Q: What does BEEF-vdW give for LaCu (Cmcm)?
A: The volume is 25.8 Å³/atom.